| crystal | case | method | remark | Fermi level with the valence band maximum set to zero [eV] | energy upshift ΔE of the fundamental absorption edge [eV] |
|---|---|---|---|---|---|
| Zn2SnO4 (P4122) with 6.25% of the O sites occupied by F (3.1×10²¹ cm⁻³) | neutral charge state, periodic dopant images, 3 Zn and 1 Sn nearest neighbours, cell held at the pristine r2SCAN lattice, site symmetry 1, SOC neglected | r2SCAN meta-GGA | the same calculation in HSE06 missed its lab check; another form is close in energy, and other methods may prefer it; the Fermi level is uncertain | 3.635 | 1.629 |